DFT results

According to r2SCAN+rVV10, Zr2AsF2 (P-3m1) has a total magnetic moment per atom of 0.00 μ_B/atom.

At the DFT (r2SCAN) level, Cl4Cu2FK (P-1, triclinic) (remark: the magnetic order is undecided) shows a total magnetic moment per atom of 0.00 μ_B/atom.